Computed values

| crystal | space group | system | method | remark | result | experimental value |
|---|---|---|---|---|---|---|
| Lu4S4TeSe | C2/m, no. 12 | - | hybrid DFT (HSE06) | doubtful: it includes the strain energy of another functional's geometry | ΔE_mix vs. Immm Lu2S2Se and Immm Lu2S2Te 12.29 meV per atom | - |
| SrCO3 (strontium carbonate) | R3m, no. 160 | +1% uniaxial deformation along [1-100] | DFT (LDA) | - | calculated VBM–CBM gap 4.2 eV | - |
| InZrAg | P6_3/mmc, no. 194 | - | DFT (LDA) | - | D(E) averaged from about 0.2 eV below to about 0.2 eV above E_F 0.693 states/eV per atom | - |
| B1 calcium selenide | - | +1% uniaxial deformation along [111] | DFT (r2SCAN) | - | calculated VBM–CBM gap 2.5 eV | unstrained CaSe (NaCl structure, Fm-3m): band gap 3.85 eV (2 K, indirect, X-Gamma) |
| CaPbSeO6 | P312, no. 149 | - | hybrid DFT (HSE06) | - | calculated lowest direct bandgap 3.431 eV; Hill shear modulus 47.95 GPa; Hill-averaged Young's modulus 124.5 GPa; elastic modulus C11 236.9 GPa; elastic modulus C12 125.9 GPa; elastic modulus C13 47.31 GPa | - |
| TiNbAl | P6_3/mmc, no. 194 | [11-20]–[1-100] shear strain: +2.4% | hybrid DFT (HSE06) | without LO-TO splitting | top zone-centre optical mode 367 cm-1 | - |
| ZrAu | Pmma, no. 51 | - | r2SCAN+SOC | - | formation energy -0.6 eV/atom | - |
| MoAg | P21/m | - | DFT (r2SCAN) | - | formation energy 0.4 eV/atom | - |
| CsKNa2Te2 | P4mm, no. 99 | - | DFT-PBEsol | - | Debye temperature from elastic constants 148.9 K | - |
| HfTiNb8 | Cmmm, no. 65 | (010) biaxial strain, ε = +4.5% | DFT-PBEsol | - | longest Nb bond length in the first coordination shell 3.414 Å; strain perpendicular to the (010) plane -6.137 % | - |
| MgVI4 | R-3m, no. 166 | +3.6% uniaxial deformation along [11-20] | SCAN+rVV10 | - | net spin moment 0.5 Bohr magnetons per atom | - |
| CsZnGaF6 | P312, no. 149 | - | r2SCAN+SOC | - | formation energy -2.9 eV/atom | - |